First-principles data

compound & symmetry & system & method & remark & result \\
\hline
Rh3Zn2Sb & P-3m1 & -2.4% uniaxial strain parallel to [11-20] & DFT-PBEsol & doubtful: a reported test of magnetic order or of stability may not show what is said of it & energy relative to the unstrained cell -1.325 meV/atom \\
In2SnS & I-42d & (001)-plane biaxial strain: +4.5%, cell clamped out of plane & DFT-PBEsol & - & energy relative to the unstrained cell 30.83 meV/atom; mean in-plane stress, positive in tension 3.277 GPa \\
YWO4 & Cmmm & -1.5% biaxial strain in the (010) plane & DFT (LDA) & doubtful & energy relative to the unstrained cell 10.14 meV/atom \\
TiMoAs2 & Pmc21 & -1% uniaxial strain parallel to [001] & PET-OMat-S (machine-learned potential) & - & energy relative to the unstrained cell 0.845 meV/atom; uniaxial stress, positive in tension -1.640 GPa \\
Cd3SSe2 & P3m1 & +1.2% uniaxial strain along [0001] & DFT (r2SCAN) & - & energy relative to the unstrained cell 0.674 meV/atom; uniaxial stress, positive in tension 0.738 GPa \\
PtCo3Ni & R3m & -0.75% uniaxial strain along [010] & PET-OMat-S (machine-learned potential) & - & energy relative to the unstrained cell 0.613 meV/atom; uniaxial stress, positive in tension -2.243 GPa \\
SrPd4O8 & R-3m & biaxially strained by +3% in the (0001) plane & AM05 & - & energy relative to the unstrained cell 16.94 meV/atom; mean in-plane stress, positive in tension 5.823 GPa \\
UAu2 & Cmmm & (001)-plane biaxial strain: +3%, cell clamped out of plane & SevenNet-l3i5 (machine-learned potential) & - & energy relative to the unstrained cell 31.29 meV/atom; mean in-plane stress, positive in tension 7.253 GPa \\
rock-salt ZnO & Fm-3m & +1.5% uniaxial strain along [001], other dimensions held & PET-OMat-S (machine-learned potential) & - & energy relative to the unstrained cell 1.346 meV/atom; uniaxial stress, positive in tension 2.792 GPa \\
C10H12N2O8S2 & P-1 & biaxially strained by -2% in the (001) plane & PET-OMat-S+D3(BJ) (machine-learned potential) & - & energy relative to the unstrained cell 0.411 meV/atom; mean in-plane stress, positive in tension -0.284 GPa \\
C24H56BiI9N4 & P-1 & +3% uniaxial strain parallel to [010] & DFT-PBEsol & - & energy relative to the unstrained cell 0.168 meV/atom; uniaxial stress, positive in tension 0.174 GPa \\
cubic indium germanate & - & -1.2% uniaxial strain parallel to [110] & DFT-PBEsol & - & energy relative to the unstrained cell 1.112 meV/atom; uniaxial stress, positive in tension -2.646 GPa \\